Computed values

Within DFT-PBEsol, ZnMg4Se2Te3 (R3m, rhombohedral) is found to have a computed minimum direct band gap of 0.942 eV.